DFT results

According to MACE-MPA-0 (machine-learned potential), the (001) surface of CaRuO3 (Pnma) (7.9 Å film) has a surface formation energy of 1.17 J/m2.
According to EV93, HfNi2Si2 (I4/mmm) has a mean density of states in a window of roughly ±0.4 eV centred on EF of 0.553 states/eV per atom.
At the DFT-PBEsol level, the (010) surface plane of AgLa2NiZn (P2_1/m, no. 11) (6.7-Å-thick slab) shows a mean density of states in a window of roughly ±0.2 eV centred on EF of 0.897 states/eV per atom.
At the DFT-r2SCAN level, the (110) surface plane of Al4Ir2NiRu (P4mm, no. 99) (4.2-Å-thick slab) shows a work function Φ of 4.90 eV.
At the HSEsol level, the (100) surface plane of AcAsOZn (P4/nmm, no. 129) (8.3-Å-thick slab) shows a theoretical bandgap of 1.70 eV.
According to DFT-PBEsol, germanium substituting for silicon (3-fold site) in LaPtSi2 (C2/c, no. 15) (1/16 substitution) has a mean density of states in a window of roughly ±0.4 eV centred on EF of 0.369 states/eV per atom.
At the r2SCAN+rVV10 level, Cs2PdTe2 (Immm, no. 71) shows a direction-averaged hole mass mh (harmonic mean) of 0.733 m_e.
At the DFT-PBEsol level, phosphorus substituting for nitrogen (next to 2 Hf, 3 Sc and 1 Zr) in Hf3N8Sc4Zr (R-3m, no. 166) (1/16 substitution) shows a substitution energy E_sub of 3.51 eV.
At the rMS-RPBEl level, the (11-20) surface plane of Ge3Se2Sn2Te3 (R3m, no. 160) (6.3-Å-thick slab) shows an ionization energy of 4.78 eV.
According to DFT-r2SCAN, sulfur substituting for antimony in AuSbSn (P2_13, no. 198) (1/8 substitution) has a mean density of states in a window of roughly ±0.4 eV centred on EF of 0.355 states/eV per atom.
At the DFT (LDA) level, sulfur substituting for tellurium (site 1 of 2) in Be4SeTe3 (P-4m2, no. 115) (1/24 substitution) (remark: doubtful: it includes the strain energy of another functional's geometry) shows a substitution energy E_sub of -1.31 eV.
At the SevenNet-l3i5 (machine-learned potential) level, As2Ba5 (C2/c, no. 15) shows a bulk modulus of 15 GPa.